Simulation summary

According to optB88-vdW//rev-vdW-DF2, the reaction Mo(C6H6)2* + O* → Mo(C6H6)* + cyclo[CH(O)CHCHCHCHCH]* on Mo(111) (remark: this method puts whole depositions too far uphill) has a reaction energy (each species adsorbed separately) of -2.92 eV.

At the RPBE//rev-vdW-DF2 level, the reaction Hf(NH3)Cl3* → Hf(HCl)(NH2)Cl2* on Hf/N-terminated HfN(100) shows an activation barrier from the adsorbed reactant of 1.65 eV.

According to rev-vdW-DF2, an ordered monolayer of the sulfonic acid C4H10O3S (R-SO3H → RSO3* + H*, R = butyl, H* on a surface anion) on uncoated beta-Ga2O3(010) (4.37 molecules/nm², 3 per cell) (remark: this kind of calculation missed its lab check) has a monolayer thickness (from the uncoated surface's top atom to the molecules', not counting H) of 6.8 Å.

According to rev-vdW-DF2, the band of the bend of OH bonded to two Zn (mixed with the bend of OH bonded to Ga; the higher in wavenumber of 2 such; one mode per cell) at the reacting site before the step O-H* + O-AlMe2* → (O)2AlMe* + CH4 (earlier: AlMe3 monomer binds at O-H and loses Me as CH4) on a-InGaZnO4 (6.9 OH/nm²) (slab model with a cell area of 1.2 nm²) (remark: not checked against measurements; one small patch, and a learned potential made the glass) has an infrared intensity (per cell, field normal to the surface) of 0.1 km/mol.

According to r2SCAN ΔSCF on r2SCAN+rVV10 geometries, a surface O atom (bonded to 2 In, and to C of the adsorbate; 0.7 Å below the adsorbate-free surface's top heavy atom) beside intact adsorbed HCOOH on hydroxylated (111) surface of bixbyite-type In2O3 with a bridging OH coverage of 3.4 nm⁻² (adsorption density 0.56 nm⁻²) (remark: at best metastable, as a reacted form is lower) has a core-level O 1s binding energy (from the vacuum level of the adsorbate-free surface, calibrated to one measured line) of 535.27 eV, a core-level O 1s binding-energy shift (relative to the substrate's own line) of 1.40 eV, an initial-state part of the O 1s shift (relative to the substrate's own line) of 0.61 eV and a final-state (screening) part of the O 1s shift (relative to the substrate's own line) of 0.79 eV.

At the CCSD(T)//ωB97X-D3(BJ) level, the gas-phase dissociative ionization e⁻ + ScCl3(NCMe) → ScCl2(NCMe)⁺ + Cl + 2 e⁻ (NCMe: acetonitrile) (remark: not checked against measurements) shows a thermochemical threshold energy at 0 K of 11.14 eV.

At the r2SCAN with HSE06 band edges level, Br incorporated on the O sublattice in m-HfO2 (Wyckoff position 4e, coordinated by 3 Hf and 1 O at 2.19 Å on average, chemical potentials chosen to minimize the formation energy, μ_Br = -1.93 eV and μ_O = -5.57 eV referenced to the elements) (remark: an unsure finite-size correction; not checked against measurements) shows a formation energy with Fermi level at valence band top (charge +3) of -2.30 eV.

According to optB88-vdW//rev-vdW-DF2, breakdown of IrCl(CO)3* into IrCl(CO)2* and CO* on an Ir(111) surface carrying a preadsorbed Cl layer of 6.8 atoms per nm² (periodic surface cell of 1.03 square nanometres) (remark: the same calculation in rev-vdW-DF2 missed its lab check on clean surfaces' barriers; the layer rearranges into a higher form than its reference, and a lower one may exist) has an activation barrier from the adsorbed reactant of 0.42 eV, an energy of the transition state relative to the gas-phase reactant of -1.30 eV and an energy of the transition state less that on the clean surface, both relative to the gas of 1.91 eV.

According to rev-vdW-DF2//r2SCAN+rVV10, the etch step (*N)2(*NH)Ti(NH2) + HF(g) → (*N)2(*NH)TiF + NH3(g) (HF replacing NH2; Ti in place of the reacting Si atom) on β-Si3N4(0001) with a mixed termination of 6.0 NH2 nm⁻² and 6.0 NH nm⁻² (lateral cell size: 1.50 nm²) (remark: not checked against measurements; a proton is already shared or passed in the adsorbed state) has an adsorption energy before reaction (negative if bound) of -1.14 eV.

According to r2SCAN on HSE06 geometries, a W interstitial in zinc-blende SiGe (an ordered alloy, charge +1, spin 1/2, about C3v symmetry, nucleus: W with 4 Si at 2.44 to 2.52 Å and 6 Ge at 2.79 to 2.87 Å, part of the defect and with the most spin) (remark: transition-metal guests' couplings missed their lab check; sensitive to the k-mesh; rough, as it's sensitive to the k-mesh; the orbital term is left out, and may be large; the isotropic part lacks core polarization; in a test radical the isotropic part was over 25% off the all-electron value) has an axial ¹⁸³W hyperfine coupling b (A∥ = a + 2b) of 4.73 MHz.

According to HSE06 on r2SCAN geometries, a Zn atom (bonded to 4 O; 2.57 Å from the defect) at interstitial H (charge -1; as a hydroxyl; nearest metals Zn at 2.6 Å, Zn at 2.6 Å, Zn at 2.6 Å, Ga at 2.6 Å and Zn at 2.8 Å) in amorphous multicomponent oxide with In, Ga and Zn cations in a mole ratio of 1:3:6 (remark: such values missed their lab check; a learned potential made the glass; it may ionize in a larger cell; metals trap two of the electrons, and in HSE06 such forms are almost never as stable as charge +1; includes a lasting rearrangement of the glass) has a quadrupole coupling C_Q of ⁶⁷Zn of 43.5 MHz.

According to DFT (r2SCAN), the Ge-Mg pair (Ge_Al–Mg_Al) in sapphire (Al2O3) (most favourable atomic arrangement for each defect charge) (remark: the pair may not be bound; not checked against measurements) has a lowest principal value of the elastic dipole (positive if it expands the crystal) (charge -2, Fermi level at the valence band top) of 10.2 eV, a middle principal value of the elastic dipole (positive if it expands the crystal) (charge -2, Fermi level at the valence band top) of 35.4 eV and a highest principal value of the elastic dipole (positive if it expands the crystal) (charge -2, Fermi level at the valence band top) of 38.9 eV.